Si2SeCTe5 (P3m1)
functional: DFT (PBE)
remark: doubtful: the average over energy may be far from the value at the Fermi level itself, and can even change the other way
mean density of states in a window of roughly ±0.2 eV centred on EF: 0.146 states/eV per atom

Ti2Se3Te (P-3m1)
functional: PBE+D3(BJ)
ΔHf: -1.01 eV/atom

NbInBa2O6 (P4/mmm)
functional: PET-OMAD-S (machine-learned potential)
cell volume per atom: 14.3 Å3/atom

polar orthorhombic HfO2 (Pca21)
functional: DFT (PBE)
remark: doubtful: it includes the strain energy of another functional's geometry
relative total energy (P21/c phase taken as zero): 26.82 meV/atom

TaAlBa2O6 (P4/mmm)
functional: r2SCAN+D3(BJ)-ATM
cell volume per atom: 12.8 Å3/atom

Al4Hf8CN3 (P-3m1)
functional: DFT (PBEsol)
mean density of states in a window of roughly ±0.4 eV centred on EF: 0.340 states/eV per atom

Co3RuSi8 (Cmmm)
functional: MACE-MPA-0 (machine-learned potential)
arithmetic mean of the Voigt and Reuss shear moduli: 35.50 GPa
Hill-averaged Young's modulus: 99.69 GPa

NiFeBP (Pm)
functional: DFT (PBE)
remark: doubtful: it includes the strain energy of another functional's geometry
ΔHf: -0.07 eV/atom